DFT results

V3SbRh12 [Im-3m, No. 229]
functional: r2SCAN
crystal density: 11.27 g cm⁻³
mean distance to the closest neighbouring atom: 2.649 Å
cell length a: 7.633 Å
V–neighbour distance averaged over the 12 closest atoms: 2.680 Å
Sb–neighbour distance averaged over the 12 closest atoms: 2.755 Å

LaPdSiGe [Amm2]
functional: r2SCAN
crystal density: 7.031 g cm⁻³
mean distance to the closest neighbouring atom: 2.669 Å
cell length a: 4.323 Å
unit-cell edge length b: 4.384 Å
c-axis length: 17.25 Å
Ge–neighbour distance averaged over the 3 closest atoms: 2.496 Å